First-principles data

Formula, Case, Functional, Remark, Result
zinc on the silicon site near the interface of a-SiO₂ on a-InGaZnO₄, "distance to interface 1 = 5.3 Å, in a-SiO₂, O coordination number 4", r2SCAN meta-GGA, one site in one model; a metastable level in HSE06; involves a charge at which the stack's own anions bond to each other; the same calculation in HSE06 missed its lab check, "ε(0/-1) − E_VBM, a-InGaZnO₄ 1.15 eV"
interstitial oxygen near the interface between amorphous HfO₂ and the underlying amorphous InGaZnO₄, "a-InGaZnO₄, 0.7 Å from interface 2, neighbours 1 Hf + 1 In + 1 O at q = +1, 2 Hf + 1 In at q = -2", HISS, one site in one model; the same calculation in HSE06 missed its lab check, "ε(+1/0) − E_VBM, a-InGaZnO₄ 2.04 eV"